According to optB88-vdW//rev-vdW-DF2, Al(acac)I2 adsorbed on Al/Cu-terminated η2-CuAl(001) (axes b < c < a) (acac: acetylacetonate) (remark: the same calculation in rev-vdW-DF2 missed its lab check on binding energies; some starts fell apart, so it may be short-lived) has a harmonic Gibbs free energy of adsorption at 10 Pa and 200 °C of -1.02 eV, a harmonic Gibbs free energy of adsorption at 10 Pa and 300 °C of -0.69 eV and a harmonic Gibbs free energy of adsorption at 10 Pa and 400 °C of -0.37 eV.
At the r2SCAN level, the (V_C + Ti_Si) complex in 4H-carborundum [P6_3mc] (4H structure, charge state +2, at the carbon site coordinated by 4 Si at 1.88 to 1.90 Å and the silicon site coordinated by 4 C at 1.88 to 1.89 Å) (remark: such values missed their lab check) shows an initial-state ΔEB(C 1s), defective minus perfect crystal, for a single atom 2.5 Å from the defect centre (lower signed value of 2 site types there) of 0.60 eV, a mean C 1s BE shift vs. defect-free bulk in the initial-state approximation (2 atoms 2.5 Å from the defect centre, higher-valued of 2 groups at this distance) of 0.68 eV, an initial-state chemical shift of the carbon 1s binding energy for one atom 2.9 Å from the centre of the defect, referenced to the perfect lattice of 1.36 eV, a carbon 1s initial-state chemical shift in binding energy, referenced to the perfect lattice and averaged over the 2 atoms in the lower-valued of 2 distinct sets lying 3.2 Å from the centre of the defect of 1.06 eV, a mean C 1s BE shift vs. defect-free bulk in the initial-state approximation (2 atoms 3.2 Å from the defect centre, higher-valued of 2 groups at this distance) of 1.14 eV and an initial-state EB(defective) − EB(pristine) for C 1s, averaged over 2 atoms 3.8 Å from the defect center of 0.98 eV.
According to r2SCAN, a Zn atom (bonded to 5 O; 3.30 Å from the defect) at an O vacancy (charge 0; the missing O was bonded to 2 Ga and 1 Zn; nearest metals Zn at 1.5 Å, Ga at 1.8 Å, Ga at 2.1 Å, Zn at 3.1 Å and Zn at 3.3 Å) in a-InGaZnO (In:Ga:Zn = 1:1:2) (remark: such values missed their lab check; a learned potential made the glass; includes a lasting rearrangement of the glass) has a C_Q (e²qQ/h) of ⁶⁷Zn of 27.2 MHz and an asymmetry parameter of the nuclear quadrupole interaction of 0.57.
At the r2SCAN+rVV10 level, the band of the bend of CH bonded to two C and N (the higher in wavenumber of 2 such; 2 modes per cell) at the reacting site after the step SiH3(NiPr2) → SiH3* + NiPr2* on bare Mo(110) surface (in-plane cell area of 1.1 nm²) (remark: the product may have lower forms) shows a band composition (share of the assigned motion) of 78 %.
According to PBE0-D3(BJ)//ωB97X-D3(BJ), the insertion reaction WO2Cl2 + GeH2 → WO2(GeH2Cl)Cl in the gas phase (remark: the same calculation in ωB97M-V missed its lab check on transition metals' reaction enthalpies) has a ΔHr(T = 298 K) of -137.9 kJ mol⁻¹.
At the r2SCAN+rVV10//rev-vdW-DF2 level, the reaction MoCl5* + SiCl3* → MoCl4* + SiCl4* on Si-terminated hexagonal MoSi2(10-11) (remark: this method puts whole depositions too far uphill; the surface itself rearranges) shows a ΔE_rxn (species adsorbed separately) of 0.34 eV.
According to RPBE on r2SCAN geometries, Cr_Nb in niobium disilicide [P6_222] (chemical potentials bounded by the elemental phases or spontaneous vacancy formation, competing compounds not considered) (remark: not checked against measurements) has a dissolution energy of Cr from bulk Cr (Nb-rich) of 1.27 eV and a dissolution energy of Cr from bulk Cr (Si-rich) of -0.31 eV.
At the r2SCAN+rVV10 level, the band of the antisymmetric N-H stretch of NH2 bonded to Si (one mode per cell) at the reacting site after the step N-H* + Hf(NMe2)4 → N-Hf(NMe2)3* + HNMe2 on β-Si3N4(10-10) with 4.5 NH2 and 4.5 NH per nm² (1.3 nm² cell) (remark: the product may have lower forms) shows an average length of the stretching bonds of 1.010 Å and a bond-parallel Cartesian force constant k∥ between the two bonded atoms of 42.4 eV/Å².
At the PBEsol level, diffusion of the pair of substitutional C and a vacancy on Si sites along the (101) twin boundary in MnP-type NiSi (remark: not checked against measurements) shows a segregation energy relative to the same defect in bulk NiSi (negative = favourable) of -0.16 eV.
At the r2SCAN level, vacancy-mediated chromium diffusion in dinickel silicide [Pnma] (Ni-substitutional, in a pair with V_Ni, axes chosen so that c > a > b, rich limits at Δμi = 0 or zero vacancy formation energy, whichever is reached first, without other compounds) (remark: this method missed its lab check; diffusion in real samples may be far faster) shows an activation energy for diffusion including vacancy formation in the nickel-rich limit of 2.62 eV and an activation energy for diffusion including vacancy formation in the silicon-rich limit of 1.83 eV.
At the HSE06 (relaxed in HSE06) level, amorphous indium gallium zinc oxide (In:Ga:Zn = 2:1:2 in atomic ratio) with interstitial oxygen (at a site where it rests at charge 0 as a peroxide ion, with O bonded to Zn at 2.10 Å, In at 2.20 Å, In at 2.23 Å, and O bonded to In at 2.30 Å, In at 2.41 Å, In at 2.44 Å) (remark: a learned potential made the glass; not checked against measurements, and a related check on crystals missed; the RPA puts such levels lower in energy; one site in one model) shows a (0/2−) defect level below the bottom of the conduction band of 0.94 eV.
At the BEEF-vdW on rev-vdW-DF2 geometries level, an ordered monolayer of the carboxylic acid C12H25NO2 (R-COOH → RCOO* + ½ H2, R = 11-aminoundecyl) on bare Ir(111) (4.49 molecules per nm², 2 per cell) (remark: this kind of calculation missed its lab check; such changes were mostly too negative) shows a change in work function after coating (Δφ) of -2.18 eV.
At the transition-state theory on RPBE with r2SCAN+rVV10's prefactor level, a single Au adatom at a B step (with a triangular microfacet) of Zn(0001) (remark: the same calculation in r2SCAN+rVV10 missed its lab check on barriers; the adatom is metastable, as it's lower once it enters or rearranges the surface; only a scale, as the barrier is under 3 kT) shows a per-path rate constant for adatom hopping on the terrace at 25 °C of 7.5e+10 s⁻¹, a per-path rate constant for adatom hopping on the terrace at 100 °C of 1.3e+11 s⁻¹, a per-path rate constant for adatom hopping on the terrace at 250 °C of 2.5e+11 s⁻¹ and a per-path rate constant for adatom hopping on the terrace at 400 °C of 3.7e+11 s⁻¹.
At the LDA on r2SCAN+rVV10 geometries level, a free-standing (110) slab of tetragonal (P42/nmc) Hf0.5Zr0.5O2 with 8 cation layers (indexing cell 3.6 × 3.6 × 5.2 Å, alternate-plane Hf/Zr order, substitution per face: 2 × (2 F for one O) per 26 Å²) (remark: not checked against measurements; the bare film is only metastable; it may have no barrier to the lower form; only metastable) shows a substitution energy per O replaced with 2 F, relative to the clean slab, with HF as reactant and H2O as by-product (negative if exothermic) of -2.888 eV.
According to r2SCAN, iron at the coincidence-lattice interface between the (001) faces of Mo and TiN (1 solute per 0.79 nm², 8:9 surface unit cell match, twist angle 45°, TiN strain -0.7% and -0.7%) (remark: this method missed its lab check; an idealized interface, with no sites tried inside the TiN) has a ΔW_sep per solute atom (Rice-Wang), solute on the TiN fracture surface, negative for embrittlement of 3.32 eV and a change in work of separation per unit area, solute on the TiN fracture surface of 0.67 J m⁻².
According to r2SCAN ΔSCF on r2SCAN+rVV10 geometries, a C atom (in C5H8N2; bonded to 2 N, and to O of the surface) of reacted 1,3-dimethylimidazol-2-ylidene (turned into C5H8N2O (with O from the slab, with no bond to the surface)) on bare, unpassivated (111) Cu2O (adsorbed at an areal density of 0.81/nm²) (remark: not checked against measurements; another termination may be more stable; the surface is metastable, as it has a lower form; includes a rearrangement of the slab; other products may be lower; less sure, as electrons probably drifted into a level that the hole pulls down) has a core-level C 1s binding-energy shift relative to C bonded to 2 N in gaseous IMe of 3.59 eV and a final-state (screening) part of the C 1s shift (relative to C bonded to 2 N in gaseous IMe) of -1.33 eV.